Calculated properties

At the optB88-vdW level, the As$_{\mathrm{N}}$ defect (site 3 of 4) in Ga$_2$Al$_3$N$_4$P [R3m] (1 in 12) (remark: doubtful: it includes the strain energy of another functional's geometry) shows a ΔE$_{sub}$ of 2.61 eV. At the PET-MAD-S 1.6 (machine-learned potential) level, the Ti$_{\mathrm{Sc}}$ defect (6-fold site) in Sc$_2$Ir [Fd$\bar{3}$m] (1 in 16) shows a ΔE$_{sub}$ of -0.27 eV. According to rVV10, the Sb$_{\mathrm{W}}$ defect in WMo$_2$Se$_2$Te$_4$ [P$\bar{6}$m2] (1 in 4) has a ΔE$_{sub}$ of 2.59 eV. According to r2SCAN, the Tl$_{\mathrm{Hg}}$ defect in AgHg$_2$GaSe$_4$ [I$\bar{4}$2m] (1 in 8) has a ΔE$_{sub}$ of 0.28 eV. According to BEEF-vdW, the Te$_{\mathrm{As}}$ defect (site 3 of 4) in ordered In$_{0.25}$Ga$_{0.75}$As [Pm] (1 in 16) (remark: doubtful: it includes the strain energy of another functional's geometry) has a ΔE$_{sub}$ of 0.61 eV. At the r²SCAN+SOC level, Cd substituting for Pd (13-fold site) in Pd6Al5 [C2/m] (1 in 18) (remark: doubtful: it includes the strain energy of another functional's geometry) shows a ΔE$_{sub}$ of 0.93 eV. According to WC, the S$_{\mathrm{O}}$ defect (6-fold site) in RbSr$_2$BiO$_5$ [Immm] (1 in 20) (remark: doubtful: it includes the strain energy of another functional's geometry) has a ΔE$_{sub}$ of 3.62 eV. According to BEEF-vdW, the Pb$_{\mathrm{Al}}$ defect (site 1 of 2) in In$_2$GaAl$_3$Sb$_6$ [P1] (1 in 9) (remark: doubtful: it includes the strain energy of another functional's geometry) has a ΔE$_{sub}$ of 0.94 eV. At the vdW-DF2 level, the Na$_{\mathrm{Sr}}$ defect in SrCa$_2$Zn$_2$ [C2/m] (1 in 5) (remark: doubtful: it includes the strain energy of another functional's geometry) shows a ΔE$_{sub}$ of 0.28 eV. According to LDA, the Ag$_{\mathrm{Mo}}$ defect (site 1 of 2) in δ-molybdenum mononitride [P6$_3$mc] (1 in 16) (remark: doubtful: it includes the strain energy of another functional's geometry) has a ΔE$_{sub}$ of 4.56 eV. According to rev-vdW-DF2, the I$_{\mathrm{Te}}$ defect (site 4 of 5) in HfSeTe [Cm] (1 in 10) (remark: doubtful: it includes the strain energy of another functional's geometry) has a ΔE$_{sub}$ of -0.53 eV. At the vdW-DF2 level, Bi substituting for S (site 1 of 3) in Ag2CdSiS4 [Pmn21] (1 in 16) (remark: doubtful: it includes the strain energy of another functional's geometry) shows a ΔE$_{sub}$ of 2.58 eV. According to rVV10, Sn substituting for Al in Co2AlSi2 [P-3m1] (1 in 9) (remark: doubtful: it includes the strain energy of another functional's geometry) has a ΔE$_{sub}$ of 2.30 eV. According to LDA, the Ba$_{\mathrm{Sr}}$ defect in CrB-type strontium monogermanide (1 in 16) (remark: doubtful: it includes the strain energy of another functional's geometry) has a ΔE$_{sub}$ of 0.14 eV. At the r2SCAN level, the S$_{\mathrm{O}}$ defect (site 2 of 3) in huntite (CaMg$_3$C$_4$O$_{12}$) (1 in 24) shows a ΔE$_{sub}$ of 4.37 eV. According to vdW-DF-cx, the Al$_{\mathrm{W}}$ defect in W$_2$B (tungsten hemiboride) [I4/mcm] (1 in 16) (remark: doubtful: it includes the strain energy of another functional's geometry) has a ΔE$_{sub}$ of 0.34 eV.